formula & space group & case & theory & remark & ionization potential [eV] \\
\hline
Ga5P3As2 & R3m & (11-20) surface, 5.9 Å film & GGA-PBE & - & 5.25 \\
orthorhombic ordered Hf$_{0.5}$Zr$_{0.5}$O$_2$(100) slab & Cmmm, no. 65 & film thickness 13.8 Å & GGA-PBE & - & 7.35 \\
α-quartz GeO$_2$(0001) slab & P3$_2$21, no. 154 & film thickness 7.5 Å & HSE06@PBE & - & 9.56 \\
trigonal ZrSSe & P3m1, no. 156 & nanosheet, 1-layer slab & rev-vdW-DF2 & doubtful & 6.03 \\